Simulation summary

Crystal; Space group; Case; Method; Remark; ΔE_sub [eV]
β-SeO2; Pmc21; Cd substituting for Se (site 1 of 2), 1 in 16; PET-OMat-S+D3(BJ) (machine-learned potential); -; 0.32
Ru2B3; P63/mmc; Ge substituting for Ru, 1 in 16; BEEF-vdW; doubtful: it includes the strain energy of another functional's geometry; 4.88
Pt2HfS3Se3; -; substitutional As impurity at the S site (site 2 of 3) in a sheet, 1 in every 9 substituted; TM; doubtful: it includes the strain energy of another functional's geometry; 0.52
Zr6C2N; P-31m; substitutional Ti impurity at the Zr site, 1 in every 18 substituted; GAM; doubtful: it includes the strain energy of another functional's geometry; 0.21
AgPt2Se4; I4_1/amd; substitutional Sb impurity at the Pt site, 1 in every 8 substituted; GGA-PBEsol; -; 0.90
KNaS; Pnma; Br substituting for S, 1 in 8; HSE06; doubtful: it includes the strain energy of another functional's geometry; 1.24
Bi2NdO4I; P4/mmm; substitutional Ce impurity at the Nd site, 1 in every 4 substituted; GGA-PBEsol; -; 0.02
Al8Mo2Ti; Cm; substitutional Mg impurity at the Ti site, 1 in every 5 substituted; r2SCAN+SOC; doubtful: it includes the strain energy of another functional's geometry; 1.63
GaAg5Ba6; C2/m; substitutional In impurity at the Ag site (site 3 of 3), 1 in every 10 substituted; GGA-PBEsol; -; -0.47
GaRh2CaSi; I4mm; substitutional In impurity at the Ga site, 1 in every 5 substituted; r²SCAN; -; 0.88
PtSn2S2Se4; P3m1; substitutional Bi impurity at the S site (next to 3 Pt), 1 in every 8 substituted; LDA; doubtful: it includes the strain energy of another functional's geometry; 0.42
rutile-type RuO2; -; substitutional Mo impurity at the Ru site, 1 in every 8 substituted; HSE06; -; -2.63
CuAu2; I4/mmm; substitutional Pd impurity at the Au site, 1 in every 18 substituted; HSE06; -; -0.63
Ni5ZrAs; P4/mmm; substitutional Sn impurity at the As site, 1 in every 4 substituted; GGA-PBEsol; -; 1.15
Sn2Ga3Au8; C2/m; substitutional Zn impurity at the Ga site (8-fold site), 1 in every 6 substituted; r²SCAN; -; 0.01
In3AuZr4; P4/mmm; substitutional Hf impurity at the Zr site (next to 8 In and 4 Zr), 1 in every 16 substituted; r²SCAN; -; 0.37